* (11-20) Ca2AsI surface (space group R-3m, no. 166), 8.7-Å-thick slab: AM05 (remark: doubtful: it includes the strain energy of another functional's geometry) E_surf 0.68 J/m2
* (100) CuMoTi6 surface (space group I4/mmm, no. 139), 4.3-Å-thick slab: r2SCAN meta-GGA vacuum work function 4.10 eV
* beta-AuTi3 (space group Pm-3n, no. 223), point defect Ta_Au, substitution level 1/8: GGA-PBEsol DOS near E_F (about ±0.4 eV) 1.204 states/eV per atom
* LaGa3 (space group C2/m), (001) surface, 13.9 Å film: r2SCAN meta-GGA vacuum work function 3.89 eV
* Pt2ZrSr (space group P4/mmm, no. 123): PET-MAD-S 1.6 (machine-learned potential) lowest zone-center optical phonon frequency (negative if imaginary) 72.86 cm^-1
* Rh5Sc2B2Ge (space group P4/mbm, no. 127), point defect Ti_Sc, substitution level 1/8: GGA-PBEsol DOS near E_F (about ±0.4 eV) 0.311 states/eV per atom
* AlIn5P3Sb3 (space group Cm, no. 8), neutral point defect V_P (site 2 of 3), vs. pure elements, 36 atoms/cell: r²SCAN+SOC (remark: doubtful: it includes the strain energy of another functional's geometry) energy of formation 2.17 eV
* Ag2AuSr (space group R3m, no. 160): MS0 (remark: doubtful: it includes the strain energy of another functional's geometry) ΔH_f -0.37 eV per atom
* Sc2CoSi2 (space group P4/mbm): GGA-PBEsol (remark: without LO-TO splitting) maximum zone-center phonon frequency (no LO-TO splitting) 432 cm^-1
* In5Ga3Se8 (space group Pm), Sb substituting for Se (site 8 of 8), 1 in 16: PET-OMAD-S+D3(BJ) (machine-learned potential) substitutional energy 1.83 eV
* LaH2Cl (space group R-3m, no. 166), two-dimensional structure, 1-layer: rVV10 cleavage energy E_cl 0.26 J/m2
* (110) TaHfVC3 surface (space group I4mm, no. 107), 6.6-Å-thick slab: SOGGA calculated bandgap 0.00 eV
* MoCoP2 (space group P63/mmc, no. 194): r2SCAN meta-GGA mean atomic volume 13.1 Å³/atom
* NaCoNi2O6 (space group C2/m), Cl substituting for O (site 1 of 2), 1 in 30: GGA-PBEsol substitutional energy 1.29 eV
* (001) WUC2 surface (space group Pnma, no. 62), 16.5-Å-thick slab: r2SCAN meta-GGA mean nearest-neighbour distance 2.157 Å, separation of the film's two opposite outermost atomic planes 15.83 Å, minimum interatomic distance 1.985 Å
* RuCoCu2Al5 (space group Imm2), (010) surface, 6.2 Å film: MS-PBEl (remark: doubtful: it includes the strain energy of another functional's geometry) E_surf 1.22 J/m2